According to r2SCAN+rVV10, the TiN/o-Hf$_{0.5}$Zr$_{0.5}$O$_{2}$/TiN stack in short circuit ((001)-oriented Pca2_1 film, Ti-terminated (111) electrodes) (8 cation planes thick, ordered alloy, rock-salt TiN strained to fit the film, abrupt single-domain model, polarization counted from cubic fluorite, with W in place of the metal of the electrode's first plane at its top interface, polarized toward the top interface, at the interface that the polarization points toward) (remark: not checked against measurements) has a number of contacts per unit area between film O and electrode W atoms of 7.6 per nm², a min. contact length (film O to electrode W) of 2.00 angstrom, a mean contact distance d(O_film–W_electrode) of 2.03 angstrom, a number of contacts per unit area between film Zr and electrode W atoms of 13.9 per nm², a min. contact length (film Zr to electrode W) of 2.84 angstrom and a mean contact distance d(Zr_film–W_electrode) of 3.27 angstrom.
According to r2SCAN+rVV10, (001)-oriented polar orthorhombic ZrO$_{2}$ (space group Pca2_1) between short-circuited (110)-oriented tungsten electrodes (8 cation planes thick, bcc W strained to fit the film, abrupt single-domain model, polarization counted from cubic fluorite, with 1/2 F added for each outermost cation at its top interface, polarized toward the top interface, at the interface that the polarization points toward) (remark: not checked against measurements) has a number of contacts per unit area between film O and electrode W atoms of 10.0 per nm², a min. contact length (film O to electrode W) of 1.97 angstrom, a mean contact distance d(O_film–W_electrode) of 2.11 angstrom, a number of contacts per unit area between film F and electrode W atoms of 2.5 per nm², a min. contact length (film F to electrode W) of 2.32 angstrom and a mean contact distance d(F_film–W_electrode) of 2.42 angstrom.